Simulation summary

Formula & Symmetry & Case & Theory & Remark & Result \\
\hline
greenockite (cadmium monosulfide) & - & S-site Te & DD-RSH-CAM & a further charge may be stable & most positive stable charge 2 e; lowest value of q among the stable charge states 0.00 e \\
Al$_3$N$_4$Y & #8 & Al-site vanadium, an ordered alloy, on the 2a site with 4 N neighbours at a mean 1.95 Å & HSE06 & this method missed its lab check & most positive stable charge 2 e; lowest value of q among the stable charge states -1 e \\
AlGaSb$_2$ & #115 & Ga-site Cu, an ordered alloy & DD-RSH-CAM & this method missed its lab check & most positive stable charge 0.00 e; lowest value of q among the stable charge states -2 e \\
trigonal yttrium oxide fluoride & - & Cr at an interstitial site & DD-RSH-CAM & a lower state may be missing; a charge may not be stable; a further charge may be stable; the carriers may be the host's own; this method missed its lab check & most positive stable charge 5 e \\
cristobalite-like germanium(IV) selenide & #122 & Ge-site Pt & r²SCAN+rVV10 with HSE06 band edges & a further charge may be stable; a lower state may be missing & most positive stable charge 1 e \\
MgSe$_4$Zn$_3$ & #215 & Zn-site Er, an ordered alloy & DD-RSH-CAM & this method missed its lab check & most positive stable charge 1 e; lowest value of q among the stable charge states 0.00 e \\
Si2CN4 & Aea2 & Pb on C's site & r²SCAN with HSE06 band edges & a further charge may be stable & most positive stable charge 1 e \\
CdI2-type hafnium(IV) sulfide & - & S-site I & HSE06 & a further charge may be stable; this method missed its lab check & most positive stable charge 1 e; lowest value of q among the stable charge states 0.00 e \\
cubic strontium titanium trioxide & - & Sr-site Re & DD-RSH-CAM & a further charge may be stable & most positive stable charge 5 e; lowest value of q among the stable charge states 0.00 e \\
Pb2ZrTiO6 & R3m & Co on Ti's site & DD-RSH-CAM & a further charge may be stable; this method missed its lab check & most positive stable charge 4 e; lowest value of q among the stable charge states -2 e \\
Al$_7$N$_8$Sc & #8 & Sc-site B, an ordered alloy & HSE06 & - & most positive stable charge 1 e; lowest value of q among the stable charge states 0.00 e \\
antiferroelectric lead(II) zirconate & - & Zr-site Sr & DD-RSH-CAM & a further charge may be stable & most positive stable charge 0.00 e; lowest value of q among the stable charge states -2 e \\